CoPdNi2Ge4 [Pm] was studied in r2SCAN meta-GGA, where its near-Fermi-level density of states (DOS, window half-width ≈ 0.2 eV) equals 0.288 states/eV per atom.

Within DFT-LDA, In3Ag5O4 [C2/m] (at 3 GPa) is found to have a near-Fermi-level density of states (DOS, window half-width ≈ 0.4 eV) of 0.305 states/eV per atom.

TlNaNiF4 [I4mm] was studied in DFT (PBEsol), where its average volume per atom equals 15 Å3/atom.

ordered In0.5Ga0.5N [P3m1] (+1% biaxial strain in the (0001) plane) was studied in DFT (PBE), where its average volume per atom equals 14 Å3/atom.